DFT results

| crystal | case | functional | remark | result |
|---|---|---|---|---|
| H-passivated Ge(001)-2×1 | band of the antisymmetric Ge-H stretch of GeH2 bonded to two Ge (2 modes per cell) at the reacting site before the step H* + H* → H2(g) (with both atoms from the first of two neighbouring top atoms that aren't dimerised (GeH-H and GeH-H); each site atom also has an outer H), 2.6 nm² supercell | r²SCAN+rVV10 | not checked against measurements; this method's intensities are noisy on Si and Ge, and weak ones by twofold or more | absolute IR intensity A per cell (E-field perpendicular to the surface) 23 km/mol |
| otherwise H-covered Si(110) | band of the bend of SiH bonded to Ge (mixed with the bend of SiH bonded to three Si; one mode per cell) at the reacting site after the step SiH3* → SiH* + H2(g) (at two bonded surface atoms (Ge-SiH3 and Ge-H)), 1.3 nm² cell | PBEsol | not checked against measurements; the product may have lower forms | absolute IR intensity A per cell (E-field perpendicular to the surface) 0.7 km/mol |
| amorphous SiO2 with a surface OH density of 4.1 nm⁻² | band of the C-C stretch of CH bonded to two C (mixed with the bend of CH bonded to two C; the 2nd highest in wavenumber of 4 such; one mode per cell) at the reacting site after the step O-H* + SiPh(OMe)3 → O-SiPh(OMe)2* + MeOH, 1.5 nm² supercell | rev-vdW-DF2 | not checked against measurements; one small patch, and a learned potential made the glass; the product may have lower forms | absolute IR intensity A per cell (E-field perpendicular to the surface) 0.0 km/mol |
| β-Si3N4(0001) with 6.0 NH2/nm² and 6.0 NH/nm² | band of the symmetric N-H stretch of weakly hydrogen-bonded NH2 bonded to Hf and Si (one mode per cell) at the reacting site before the step N-HfCl3* + NH3 → N-HfCl2(NH2)* + HCl (earlier: HfCl4 binds at N-H and loses Cl as HCl), 1.5 nm² supercell | PBEsol | not checked against measurements | absolute IR intensity A per cell (E-field perpendicular to the surface) 1.1 km/mol |
| amorphous Al2O3 with a surface OH density of 7.2 nm⁻² | band of the antisymmetric Si-C stretch of CH3 bonded to Si (mixed with the rock of CH3 bonded to Si; 2 modes per cell) at the reacting site after the step O-H* + SiMe3(NMe2) → O-SiMe3* + HNMe2, 1.1 nm² supercell | PBEsol | not checked against measurements; one small patch, and a learned potential made the glass; the product may have lower forms | absolute IR intensity A per cell (E-field perpendicular to the surface) 0.4 km/mol |
| clean Si0.5Ge0.5(001)-2×1 | band of the bend of SiH bonded to two Ge and Si (2 modes per cell) at the reacting site after the step SiH2Cl2(g) → SiHCl2* + H* (at the two atoms of one dimer (bare Si and bare Si)), 2.5 nm² supercell | PBEsol | not checked against measurements; the product may have lower forms | absolute IR intensity A per cell (E-field perpendicular to the surface) 1.0 km/mol |
| HfO2(-111) (monoclinic, hydroxylated, terminal OH 2.3/nm², bridging OH 2.3/nm²) | band of the symmetric C-H stretch of CH3 bonded to Si (3 modes per cell) at the reacting site after the step O-H* + SiMe3(NMe2) → O-SiMe3* + HNMe2, 1.3 nm² supercell | PBEsol | not checked against measurements; the product may have lower forms; rough, from few k-points | integrated IR absorption intensity per cell, summed over both in-plane polarisations 3.0 km/mol |